First-principles data

Q: What does hybrid DFT (HSE06) give for TaPt3 (I4/mmm, No. 139) (remark: without LO-TO splitting)?
A: The highest optical phonon frequency at Γ is 187 1/cm.

Task: estimate the MACE-MPA-0 (machine-learned potential) result for CoPdNi3 (Imm2, No. 44) (-1.2% strain applied along the [001] axis).
Answer: E_strained − E_unstrained 1.183 meV atom⁻¹ and axial stress under uniaxial loading (tensile positive) -2.709 GPa

Q: What does r2SCAN+rVV10 give for SnGe2Se3 (P21/m)?
A: The volume per atom is 25 Å3/atom.

Task: estimate the DFT (r2SCAN) result for Nb4AlSn (I422, No. 97).
Answer: elastic constant C33 246.1 GPa, elastic constant C44 74.92 GPa, Poisson's ratio (Voigt–Reuss–Hill average) 0.319, longitudinal wave speed cL in a polycrystal 5.654 km/s, transverse elastic wave velocity in the polycrystal 2.914 km/s and Debye temperature ΘD from the average sound velocity 366.9 K

Task: estimate the DFT-PBEsol result for SrLa2RuO6 (R-3, No. 148) (remark: doubtful: the gap is so narrow that the bands may be inverted).
Answer: hole effective mass (harmonic mean over directions) 5.432 m_0

Task: estimate the MACE-MPA-0 (machine-learned potential) result for RuInO4 (P21/c, No. 14).
Answer: formation energy per atom -1.3 eV atom⁻¹

Task: estimate the hybrid DFT (HSE06) result for Fe5Co6In (Immm, No. 71) (+1.6% (001) biaxial strain, out-of-plane dimension fixed).
Answer: N(E) within ~0.4 eV of EF 0.186 states/eV per atom, near-EF spin polarization 24.22 % and largest local magnetic moment (spin contribution) 3.277 μB

Task: estimate the PBEsol+SOC result for C6H18Cr2N12 (R-3, No. 148) (at a pressure of 4 GPa).
Answer: largest local magnetic moment (spin contribution) 2.890 μB and maximum absolute m_orb over all atomic sites 0.023 μB

Q: What does HSEsol give for orthorhombic tungstia (Pbcn, No. 60) (-3% (001) biaxial strain, out-of-plane dimension fixed)?
A: The computed lowest direct bandgap is 2.995 eV and the hole effective mass (harmonic mean over directions) is 1.656 m_0.
Experiment gives unstrained WO3 (P21/c) a smallest direct gap of 3.5 eV (direct optical gap, photoelectrochemical).

Q: What does MACE-MPA-0 (machine-learned potential) give for MnFe4Co2Pd (I4/mmm, No. 139) (remark: without LO-TO splitting)?
A: The highest optical phonon frequency at Γ is 293 1/cm.

Q: What does DFT (r2SCAN) give for ordered FeSi0.5Ge0.5 (P21, No. 4)?
A: The N(E) within ~0.2 eV of EF is 0.616 states/eV per atom, the near-EF spin polarization is -49.32 % and the largest local magnetic moment (spin contribution) is 1.541 μB.

Task: estimate the hybrid DFT (HSE06) result for BaPdS2 (Cmcm, No. 63) ((001)-plane biaxial strain: -2%).
Answer: longest Ba–X distance (X = first-shell neighbor) 3.433 Å and strain component in the direction normal to (001) 1.231 %